DFT results

1. PbSc2ZrO6 (P21/c): GLLB-SC calculated bandgap 2.04 eV